Computed values

When an O atom (bonded to 1 In, 1 Ga and 2 Zn; 3.15 Å from the defect) at interstitial H (charge -1; as H on metal; nearest metals Ga at 1.6 Å, Ga at 2.0 Å, In at 2.6 Å, Zn at 3.5 Å and Zn at 3.5 Å) in amorphous InGaZnO4 (cooled at 270 K/ps) is calculated with DFT-r2SCAN (remark: not checked against measurements; a learned potential made the glass; usually not the lowest form at this charge; without the cell's charged background, about 0.2 eV higher per unit of positive charge; with the core hole its sign may differ), the initial-state O 1s binding-energy shift (relative to its element's mean in the defect-free film) is 0.22 eV and the initial-state O 1s binding-energy shift (relative to the same atom without the defect) is -0.37 eV.